{"compound": "CdHgTe2", "space_group": "P21/c", "system": "sheet, 2 layers", "method": "HSE06+D3(BJ)", "CBM effective mass [m_0]": 0.14}
{"compound": "Ba6Mo3O18W", "space_group": "R3", "method": "DFT (PBEsol)", "CBM effective mass [m_0]": 3.32}
{"compound": "Cl6KV", "space_group": "Imm2", "method": "DFT (PBEsol)", "remark": "doubtful", "CBM effective mass [m_0]": 1.55}
{"compound": "Bi5S3SbTe6", "space_group": "Cm", "system": "sheet, 2-layer-thick film", "method": "DFT-LDA", "remark": "doubtful: the gap is so narrow that the bands may be inverted", "CBM effective mass [m_0]": 0.12}
{"compound": "Na2LiBa3SbBi2", "space_group": "Amm2", "method": "DFT (PBEsol)", "CBM effective mass [m_0]": 0.27}
{"compound": "O3SiZn", "space_group": "Pnc2", "method": "r²SCAN+D3(BJ)-ATM", "CBM effective mass [m_0]": 0.33}
{"compound": "Mg5S6Sr", "space_group": "C2/m", "method": "DFT (PBEsol)", "CBM effective mass [m_0]": 0.45}
{"compound": "Bi4Cl4SSe3", "space_group": "Pm", "method": "r²SCAN+D4", "CBM effective mass [m_0]": 0.39}